{"compound": "PtNi2Cu2Al5", "space_group": "No. 156", "method": "DFT-LDA", "length of lattice vector a [Å]": 3.973, "lattice parameter c [Å]": 10.05}